DFT results

* PbInTeI (space group R3m), temperature: 300: Boltzmann equation in PET-MAD, on a structure that the potential relaxed and DFT didn't mean relative phonon linewidth at room temperature (BTE, machine-learning potential) 7.40 %
* NaMoO2 (space group P63/mmc), temperature: 300: Boltzmann equation in PET-OMat, on a structure that the potential relaxed and DFT didn't mean relative phonon linewidth at room temperature (BTE, machine-learning potential) 1.52 %, ratio of coherences' conductivity κ_C to total lattice thermal conductivity at room temperature (Boltzmann equation, machine-learned force field) 2.74 %, relative contribution of four-phonon processes to the scattering of heat-carrying modes at room temperature, from the Boltzmann transport equation with a machine-learned potential 11.8 %, Λ at κ_cum/κ_L = 0.5 (MLP-based phonon BTE, 300 K) 19.9 nm
* Cs8CdTl2In8 (space group P4/nnc), temperature: 300: Boltzmann equation in PET-MAD, on a structure that the potential relaxed and DFT didn't mean relative phonon linewidth at room temperature (BTE, machine-learning potential) 20.26 %
* AgCdSI (space group Pna21), temperature: 300: Boltzmann equation in PET-MAD, on a structure that the potential relaxed and DFT didn't mean relative phonon linewidth at room temperature (BTE, machine-learning potential) 32.70 %
* CuAu2TaSe4 (space group P-42m), temperature: 300: Boltzmann equation in PET-MAD, on a structure that the potential relaxed and DFT didn't mean relative phonon linewidth at room temperature (BTE, machine-learning potential) 10.48 %
* Na4PbGe3 (space group P-43n), temperature: 300: Boltzmann equation in PET-MAD, on a structure that the potential relaxed and DFT didn't mean relative phonon linewidth at room temperature (BTE, machine-learning potential) 9.31 %
* tin(II) sulfide (space group P213), temperature: 300: Boltzmann equation in PET-MAD, on a structure that the potential relaxed and DFT didn't mean relative phonon linewidth at room temperature (BTE, machine-learning potential) 8.12 %
* Li2InHf2N4F (space group R-3m), temperature: 300: Boltzmann equation in PET-OMAD, on a structure that the potential relaxed and DFT didn't mean relative phonon linewidth at room temperature (BTE, machine-learning potential) 26.77 %
* Cs2TlBi (space group Ibca), temperature: 300: Boltzmann equation in PET-MAD, on a structure that the potential relaxed and DFT didn't mean relative phonon linewidth at room temperature (BTE, machine-learning potential) 5.63 %
* Tl2Cu2SiSe4 (space group Ibam), temperature: 300: Boltzmann equation in PET-MAD, on a structure that the potential relaxed and DFT didn't mean relative phonon linewidth at room temperature (BTE, machine-learning potential) 13.63 %
* K16Na2Ni9O18 (space group I4/mmm), temperature: 300: Boltzmann equation in PET-OMat, on a structure that the potential relaxed and DFT didn't mean relative phonon linewidth at room temperature (BTE, machine-learning potential) 12.80 %
* ZnGe5As2 (space group P-4m2), temperature: 300: Boltzmann equation in PET-MAD, on a structure that the potential relaxed and DFT didn't mean relative phonon linewidth at room temperature (BTE, machine-learning potential) 0.59 %, ratio of coherences' conductivity κ_C to total lattice thermal conductivity at room temperature (Boltzmann equation, machine-learned force field) 0.44 %, relative contribution of four-phonon processes to the scattering of heat-carrying modes at room temperature, from the Boltzmann transport equation with a machine-learned potential 8.5 %, Λ at κ_cum/κ_L = 0.5 (MLP-based phonon BTE, 300 K) 170.3 nm
* Cu6InB6Se6 (space group P-1), temperature: 300: Boltzmann equation in PET-MAD, on a structure that the potential relaxed and DFT didn't mean relative phonon linewidth at room temperature (BTE, machine-learning potential) 10.70 %
* CuCdGe3As5 (space group Cc), temperature: 300: Boltzmann equation in PET-MAD, on a structure that the potential relaxed and DFT didn't mean relative phonon linewidth at room temperature (BTE, machine-learning potential) 1.07 %, ratio of coherences' conductivity κ_C to total lattice thermal conductivity at room temperature (Boltzmann equation, machine-learned force field) 3.92 %, relative contribution of four-phonon processes to the scattering of heat-carrying modes at room temperature, from the Boltzmann transport equation with a machine-learned potential 8.7 %, Λ at κ_cum/κ_L = 0.5 (MLP-based phonon BTE, 300 K) 111.4 nm
* TbCu3FeTi3O12 (space group R-3), temperature: 300: Boltzmann equation in PET-OMat, on a structure that the potential relaxed and DFT didn't mean relative phonon linewidth at room temperature (BTE, machine-learning potential) 3.93 %, ratio of coherences' conductivity κ_C to total lattice thermal conductivity at room temperature (Boltzmann equation, machine-learned force field) 34.00 %, relative contribution of four-phonon processes to the scattering of heat-carrying modes at room temperature, from the Boltzmann transport equation with a machine-learned potential 10.2 %, Λ at κ_cum/κ_L = 0.5 (MLP-based phonon BTE, 300 K) 3.2 nm
* NaBeAlAs2 (space group P3m1), temperature: 300: Boltzmann equation in PET-MAD, on a structure that the potential relaxed and DFT didn't mean relative phonon linewidth at room temperature (BTE, machine-learning potential) 27.19 %
* Zn13Sb4As6 (space group P1), temperature: 300: Boltzmann equation in PET-MAD, on a structure that the potential relaxed and DFT didn't mean relative phonon linewidth at room temperature (BTE, machine-learning potential) 10.92 %
* Ag4La4In2Te9 (space group C2/m), temperature: 300: Boltzmann equation in PET-MAD, on a structure that the potential relaxed and DFT didn't mean relative phonon linewidth at room temperature (BTE, machine-learning potential) 10.88 %
* tricesium phosphate (space group Pnma), temperature: 300: Boltzmann equation in PET-MAD, on a structure that the potential relaxed and DFT didn't mean relative phonon linewidth at room temperature (BTE, machine-learning potential) 15.70 %
* LiMoO2 (space group R-3m), temperature: 300, grain: 20: Boltzmann equation in PET-OMat, on a structure that the potential relaxed and DFT didn't mean relative phonon linewidth at room temperature (BTE, machine-learning potential) 13.94 %
* Li3BiO4 (space group P42/mnm), temperature: 300: Boltzmann equation in PET-MAD, on a structure that the potential relaxed and DFT didn't mean relative phonon linewidth at room temperature (BTE, machine-learning potential) 12.88 %
* K3LiHf2O6 (space group C2/m), temperature: 300: Boltzmann equation in PET-MAD, on a structure that the potential relaxed and DFT didn't mean relative phonon linewidth at room temperature (BTE, machine-learning potential) 25.34 %
* AlMoO3 (space group P63/mmc), temperature: 300: Boltzmann equation in PET-OMat, on a structure that the potential relaxed and DFT didn't mean relative phonon linewidth at room temperature (BTE, machine-learning potential) 0.53 %, ratio of coherences' conductivity κ_C to total lattice thermal conductivity at room temperature (Boltzmann equation, machine-learned force field) 0.33 %, relative contribution of four-phonon processes to the scattering of heat-carrying modes at room temperature, from the Boltzmann transport equation with a machine-learned potential 2.3 %, Λ at κ_cum/κ_L = 0.5 (MLP-based phonon BTE, 300 K) 119.4 nm
* KCuCdTe2 (space group Pnma), temperature: 300: Boltzmann equation in PET-MAD, on a structure that the potential relaxed and DFT didn't mean relative phonon linewidth at room temperature (BTE, machine-learning potential) 18.54 %